Simulation summary

beta-magnesium arsenide (No. 164), under biaxial strain of -2% in the (10-10) plane by revTPSS -> hole mass (harmonic mean over directions) 0.197 m_e, energy relative to the unstrained cell 4.912 meV/atom, mean in-plane stress, positive in tension -1.877 GPa